SmCoB5O10 (space group P21/c)
functional: r2SCAN+U
effective density of states for holes at T = 300 K: 7.7e+20 cm⁻³
separation of the two highest valence bands in the VBM spin channel: 0.00 eV
absolute energy difference between the majority- and minority-spin VBMs: 0.21 eV

Sc3NiRh2Sn3 (space group P-62m)
functional: r²SCAN
remark: metallic, and in good metals electrons carry most of the heat
Pugh ratio (K/G): 2.12
longitudinal wave speed cL: 5.16 km/s
transverse acoustic velocity: 2.78 km/s
Debye sound velocity vD: 3.10 km/s
T_Debye: 351 K
minimum lattice thermal conductivity: 0.86 W/m·K

Sc3Fe2Sn4 (space group C2/m)
functional: r²SCAN
mean Sc Bader volume: 12.9 Å^3
mean Fe Bader volume: 15.5 Å^3
mean Sn Bader volume: 30.3 Å^3

Tl3CeTe3 (space group P21/m)
functional: r2SCAN+rVV10
tellurium 5s occupation number per atom: 1.7
VBM-referenced center of mass of the occupied Te 5s partial DOS: -10.79 eV
tellurium 5p occupation number per atom: 4.4
VBM-referenced center of mass of the occupied Te 5p partial DOS: -2.16 eV

CsIn2PuBr6 (space group P1)
functional: r2SCAN+U
total magnetic moment per atom: 0.50 μB/atom

Ni2AsP (space group P21/c)
functional: r²SCAN
Ni–P nearest-neighbor distance: 2.24 Å
Ni–As nearest-neighbor distance: 2.32 Å

Lu3Ru2Hg (space group P4/mmm)
functional: r²SCAN
mercury 5d occupation number per atom: 9.8
centroid of the occupied Hg 5d PDOS (EF = 0): -7.84 eV

Mg2PdCu (space group P4/mmm)
functional: r²SCAN
imaginary part of the interband dielectric function at 3 eV: 6.4
imaginary part of the interband dielectric function at 5 eV: 3.6